DFT results

compound, symmetry, system, method, remark, IP [eV]
Hf2Pt3S7Se3, -, "neutral Pt-on-Hf antisite (next to 1 S and 5 Se) in a sheet, 30-atom cell", HISS+SOC, doubtful, 6.44
(11-20) rhombohedral Sr2PtNiO6 surface, "R-3, no. 148", 5.6 Å slab, DFT (LDA), -, 4.96
(110) cubic NaLi2Sb surface, "Fm-3m, no. 225", 16.7 Å slab, HISS+SOC, -, 3.97
(11-20) rhombohedral KIrS2 surface, "R3m, no. 160", 16.6 Å slab, hybrid DFT (HSE06), -, 3.86
(010) monoclinic Ca2AlGeAs surface, "P21/m, no. 11", 8.5 Å slab, DFT-PBEsol, -, 3.61
ZrBrCl, P21/m, "sheet, 2 layers", DFT (LDA), -, 4.61
(11-20) monoclinic In4AlP4Sb surface, "Cm, no. 8", 6.3 Å slab, DFT-PBEsol, -, 5.10
(010) monoclinic Cs2TlAs surface, "P21/m, no. 11", 9.9 Å slab, TASK, -, 1.83
(100) orthorhombic CdZn2S3 surface, "Imm2, no. 44", 7.7 Å slab, hybrid DFT (HSE06), -, 6.70
(100) orthorhombic MgZnO2 surface, "Pmma, no. 51", 19.1 Å slab, hybrid DFT (HSE06), -, 6.06
rhombohedral Hf3S2SeTe3, "R3, no. 146", "free-standing 2D crystal, 2-layer stack", mBEEF, -, 5.05
MgBe2P2, P-3m1, "(11-20) surface, 10.9 Å film", HSEsol, -, 5.14
(010) monoclinic AgZnGaTe3 surface, "Cm, no. 8", 10.8 Å slab, DFT (r2SCAN), -, 5.33
Al2Te3, Cc, "(010) surface, 19.0 Å film", rev-vdW-DF2, -, 5.24
(010) monoclinic AuAlS2 surface, "P2/c, no. 13", 10.6 Å slab, r2SCAN+rVV10, -, 5.46
(001) orthorhombic GeSi2 surface, "Pmna, no. 53", H-terminated 8.3 Å slab, DFT-PBEsol, -, 4.78
(100) matlockite-type gadolinium oxychloride surface, -, 5.8 Å slab, DFT (r2SCAN), -, 5.76
(110) cubic CaYAuSn surface, "F-43m, no. 216", 5.2 Å slab, DFT (LDA), -, 3.65
SrZnAsF, -, "(100) film, about 8 Å thick, with Sb for the outermost As", HSEsol, -, 3.63
(010) orthorhombic In2GaP2Sb surface, "Imm2, no. 44", 6.3 Å slab, DFT (r2SCAN), -, 4.67
(010) monoclinic Ge2Bi2Se5 surface, "Cm, no. 8", 8.6 Å slab, hybrid DFT (HSE06), -, 4.93
In2S3, Cm, "sheet, 3 layers", r2SCAN+D3(BJ), doubtful, 6.85
hexagonal sodium diselenide (NaSe), "P63/mmc, no. 194", "(11-20)-oriented surface, 11.6 Å slab", HISS, -, 5.08
(100) tetragonal Th2NBiO surface, "I-4m2, no. 119", 4.1 Å slab, hybrid DFT (HSE06), -, 2.63
rhombohedral Bi2Se2Te, "R3m, no. 160", "free-standing 2D crystal, 1L", rVV10, doubtful, 5.59
trigonal Ga2SeS, "P-3m1, no. 164", "free-standing 2D crystal, 3-layer stack", HSE06@PBE, doubtful, 5.89
Rb2K2BeAs2, -, "(11-20) film, about 8 Å thick (on the ordered crystal's own axes)", SOGGA, -, 2.66
InCdBr3, Pnma, "(010) surface, 8.1 Å film", N12, -, 5.79
trigonal cadmium(II) iodide (CdI2), "P-3m1, no. 164", "free-standing 2D crystal, 4-layer stack", rVV10, -, 6.35
(100) orthorhombic CdHg2SeTe2 surface, "Imm2, no. 44", 6.8 Å slab, DFT-PBEsol, -, 5.04
monoclinic GaAl2Te3, "C2/m, no. 12", "free-standing 2D crystal, 2-layer stack", rVV10, -, 5.13
Ga6Te5Se, -, free-standing 2D crystal, mBEEF, doubtful, 5.49